{"compound": "non-crystalline InGaZnO₄ formed by cooling at 270 kelvin per picosecond", "system": "O atom (bonded to 2 In and 2 Zn at 1.90 to 2.28 Å) (the higher in coupling of 2 such), defect-free, quenched sample 6", "method": "r2SCAN", "remark": "such values missed their lab check; a learned potential made the glass", "quadrupole coupling C_Q of ¹⁷O [MHz]": 1.34, "field-gradient asymmetry η": 0.80}
{"compound": "Si(110):H (1 H per top Si)", "system": "etch step (*Si)(*SiH)SiF2 + HF(g) + NH3(g) → (*Si)SiF3 + *SiH2 + NH3(g) (HF breaking the Si-Si chain bond, with NH3 as the proton's relay; once the site has reacted with 1 HF), 1.25 nm² cell", "method": "transition-state theory on HSE06-D3(BJ)//r2SCAN+rVV10 with a ωB97M-V cluster correction", "remark": "r2SCAN+rVV10 missed its lab check on barriers", "log10 of the rate constant of crossing the barrier in s⁻¹ (from an intermediate, 25 °C)": 1.6, "log10 of the rate constant of crossing the barrier in s⁻¹ (from an intermediate, 250 °C)": 6.6, "log10 of the rate constant of crossing the barrier in s⁻¹ (from an intermediate, 600 °C)": 9.4}
{"compound": "clean (101̄0)-oriented GaN surface", "system": "B atom (in BCl2; bonded to 2 Cl, and to N of the surface) of reacted BCl3 (split into BCl2 (on N) and Cl (on Ga)), coverage 1.01 per nm²", "method": "HSE06 ΔSCF on r2SCAN+rVV10 geometries", "remark": "not checked against measurements; other products may be lower; less sure, as electrons probably drifted into a level that the hole pulls down", "core-level B 1s binding-energy shift (relative to B bonded to 3 Cl in gaseous BCl3) [eV]": -2.30}
{"compound": "antipolar orthorhombic Hf₀.₅Zr₀.₅O₂ (space group Pbca) with substitutional scandium at 6.25% of cation sites, charge-compensating vacancies at 1.56% of O sites and uncompensated vacancies at another 1.56% of O sites", "system": "stress-free, one quasi-random Hf15Zr15Sc2O62 cell", "method": "HSE06 on r2SCAN+rVV10 geometries", "remark": "not checked against measurements", "calculated band gap (counting any defect levels) [eV]": 2.10}
{"compound": "α-quartz SiO₂", "space_group": "#154", "system": "H–P complex (Hᵢ–P_Si), charge 0, C1 symmetry, local vibrational mode: the highest of 6, mainly a stretch of P-H", "method": "HSE06 at r2SCAN's lattice", "harmonic wavenumber [cm-1]": 2467}
{"compound": "gaseous P4", "system": "name: tetraphosphorus", "method": "ωB97M-V without VV10//ωB97X-D3(BJ)", "dipole moment [D]": 0.00, "mean static electronic polarizability [Å³]": 13.5}
{"compound": "C occupying an interstitial site at an asymmetric Σ = 75 grain boundary (52.2°, boundary planes (3 4̄ 0) and (2 1̄1 10)) in CsCl-type RuAl", "system": "site ranked 40 of 125 from the most stable by a learned potential, 0.75 solute atoms per nm²", "method": "r2SCAN", "remark": "not checked against measurements; the solute changed the boundary's structure", "segregation energy from its most stable site in bulk RuAl (negative if bound) [eV]": -0.22}
{"compound": "Ru(0001), with a full layer of H in fcc hollows", "system": "C atom (in C5H9N2, which has no bond to the surface; bonded to H, C and N; one of 2 alike) of reacted 1,3-dimethylimidazol-2-ylidene (turned into C5H9N2 (with H from the slab, with no bond to the surface)), coverage 0.99 per nm²", "method": "r2SCAN+rVV10", "remark": "other products may be lower", "bond length C-H [Å]": 1.08, "bond length C-C [Å]": 1.36, "bond length C-N [Å]": 1.38, "height above the adsorbate-free surface's top heavy atom [Å]": 3.7}
{"compound": "aqueous [Hf(C2H4NO2)(OH)4]⁻", "system": "distorted octahedral, singlet, ligand bound by 1 amine N and 1 carboxyl O; ligand, in any protonation state: glycinate", "method": "ωB97M-V/SMD//B3LYP-D4 with no outer waters", "Wiberg bond order from Hf to the ligand's carboxyl O": 0.40, "Wiberg bond order from Hf to the ligand's amine N": 0.29, "lowest Wiberg bond order from Hf to hydroxide": 0.71, "highest Wiberg bond order from Hf to hydroxide": 0.77}
{"compound": "initially clean monoclinic HfO₂(1̄11) with 1.5 HBr per nm² adsorbed", "system": "reaction HBr(g) → HBr(surface, split or whole), 1.31 nm² cell", "method": "r2SCAN+rVV10", "remark": "not checked against measurements", "mean reaction energy (from zero up to this coverage) [eV]": -2.28, "mean reaction energy (from 0.8 per nm² up to this coverage) [eV]": -2.26}
{"compound": "β-Ga₂O₃", "space_group": "#12", "system": "P on the O site (P_O), charge +2, spin 1/2, on the O site with 3 Ga at a mean 1.91 Å, about C1 symmetry, nucleus: O with 1 P at 1.64 Å and 2 Ga at 1.95 to 2.23 Å, 1.64 Å from the atom with the most spin", "method": "HSE06", "remark": "this charge is never the stable one", "isotropic ¹⁷O hyperfine coupling a [MHz]": -11.5, "axial ¹⁷O hyperfine coupling b (A∥ = a + 2b) [MHz]": -16.1, "quadrupole coupling eQVzz/h of ¹⁷O [MHz]": -5.84, "field-gradient asymmetry η": 0.63, "net spin on the atom (in its Voronoi cell) [electrons]": 0.089, "net s spin on the atom (in its PAW sphere) [electrons]": 0.002}
{"compound": "Mo3Si", "space_group": "Pm-3n", "system": "free-standing 0.43 nm thick (110) film, 5 atomic layers, both faces Si-terminated, 300 K, current along [001]", "method": "PBEsol + non-self-consistent spin-orbit coupling on rescaled r2SCAN geometries", "remark": "not checked against measurements", "ballistic conductance per width (Fermi level shifted by -0.2 eV) [G₀/nm]": 3.81, "ballistic conductance per width (Fermi level shifted by -0.1 eV) [G₀/nm]": 3.11, "ballistic conductance per width (Fermi level shifted by +0.1 eV) [G₀/nm]": 2.30, "ballistic conductance per width (Fermi level shifted by +0.2 eV) [G₀/nm]": 2.07}
{"compound": "wurtzite GaN alloyed with Y at 16.7% of the cation sites", "system": "(0001) film at +3% biaxial strain, one quasi-random Ga40Y8N48 cell, uniform polarization reversal through the layered hexagonal structure", "method": "r2SCAN", "remark": "the same calculation in r2SCAN+rVV10 missed its lab check; real films switch at far lower fields", "intrinsic coercive field from the path's steepest slope (forward) [MV/cm]": 28.1, "intrinsic coercive field from the path's steepest slope (backward) [MV/cm]": 28.3}
{"compound": "Mo(110) whose terrace holds 0.9 Cl atoms per nm²", "system": "etch step *MoCl + *Cl → MoCl2(g) (the Mo is an adatom, and takes Cl from the terrace), 1.12 nm² cell", "method": "RPBE//r2SCAN+rVV10", "remark": "not checked against measurements; the open-shell product is less sure", "desorption energy of the gaseous product (from its lowest adsorbed form found) [eV]": 4.55}
{"compound": "Al+Ta co-substituted Hf₀.₅Zr₀.₅O₂ with the tetragonal P42/nmc structure (cation-site fractions: 3.12% Al, 3.12% Ta)", "system": "stress-free, one quasi-random Hf15Zr15AlTaO64 cell", "method": "r2SCAN+rVV10", "remark": "the cell is held, and may deform if free", "mean Born effective charge of Al [e]": 3.24, "mean Born effective charge of Hf [e]": 5.29, "mean Born effective charge of Zr [e]": 5.38, "mean Born effective charge of Ta [e]": 6.27, "mean Born effective charge of O [e]": -2.65}
{"compound": "SiC", "space_group": "#186", "system": "substitutional F on the C site at the C-core 30° Shockley partial in the basal plane, 4H polytype, Burgers vector 1/3⟨1-100⟩, line along ⟨11-20⟩, glide plane (0001), core structure: glide set, with its core atoms paired along the line, one defect per 12.3 Å of line", "method": "dielectric-dependent r2SCAN hybrid on r2SCAN geometries", "remark": "the same calculation in r2SCAN missed its lab check in Si", "binding energy to the dislocation (positive if they attract, charge +1) [eV]": 3.61}